Simulation summary

AlB$_3$N$_4$ (space group Imm2, #44), at 1.5 GPa; DFT (LDA) (remark: doubtful: the k-points may have missed a band edge, or a crossing of bands); electron band mass: 1.35 m_e
ZrSiN$_2$O (space group P2$_1$, #4); DFT-PBE (remark: doubtful); electron band mass: 2.66 m_e